Ga2AlB2N5 (Imm2)
functional: MS-PBEl
average electron effective mass: 0.44 mₑ

Mg3Ir2RhGa3 (No. 189)
functional: r2SCAN
room-temperature resistivity: 13.7 μΩ cm

La4Te3SeS2 (Pm)
functional: DSH
calculated band-gap energy: 2.04 eV

A15 V3As (No. 223)
functional: r²SCAN+SOC
mean atomic volume: 13.0 Å³ per atom

Nb2Pd (No. 69), ε_biax = -1% in the (100) plane
functional: HSE06
electronic DOS in a window of about ±0.2 eV centered on the Fermi energy: 0.548 states/eV per atom
average band velocity magnitude at E_F: 6.161 10⁵ m/s
strain energy: 1.450 meV atom⁻¹
avg. in-plane stress (+ = tension): -1.522 GPa

YSc3In4 (I4/mmm)
functional: r2SCAN
electronic DOS in a window of about ±0.2 eV centered on the Fermi energy: 0.792 states/eV per atom

La2ZrN3 (P-3m1)
functional: PBEsol
remark: without LO-TO splitting
top zone-centre optical mode: 487 cm⁻¹

ZnSc2Zr (No. 123)
functional: PET-MAD-S 1.6 (machine-learned potential)
lowest optical phonon frequency at Γ (imaginary shown as negative): 115.2 cm⁻¹

VGaFe2 (No. 123)
functional: HSE06
elastic constant C33: 459.5 GPa
elastic constant C44: 185.0 GPa
Poisson's ratio ν_H in the Hill approximation: 0.218
polycrystalline P-wave velocity: 7.432 km s⁻¹
S-wave velocity of the polycrystalline material: 4.461 km s⁻¹
Debye temperature from elastic constants: 654.1 K

TaP (I41md)
functional: revTPSS
mean atomic volume: 15.5 Å³ per atom

Co2AlSi (No. 123)
functional: r2SCAN
remark: without LO-TO splitting
top zone-centre optical mode: 404 cm⁻¹

Cr3N2 (R-3m)
functional: r2SCAN
electronic DOS in a window of about ±0.2 eV centered on the Fermi energy: 0.679 states/eV per atom
spin polarization P close to the Fermi level: 58.61 %
maximum spin magnetic moment on a single atom: 2.472 μB

Cd2MnI5Cl (No. 8), ε_[100] = +1.5%, uniaxial
functional: MVS
maximum spin magnetic moment on a single atom: 4.511 μB

Hf2TaTiN2 (No. 38)
functional: OFR2
mean atomic volume: 13.9 Å³ per atom

TiNiAl4 (No. 38)
functional: PBEsol+DMFT
maximum long-time d-shell magnetic moment in the paramagnetic phase: 0.164 μB
maximum instantaneous local moment of a d shell: 1.653 μB
mass enhancement factor: 1.153

In2Al3As5 (I-4m2), at 1 GPa
functional: PET-MAD-S 1.6 (machine-learned potential)
lowest optical phonon frequency at Γ (imaginary shown as negative): 49.05 cm⁻¹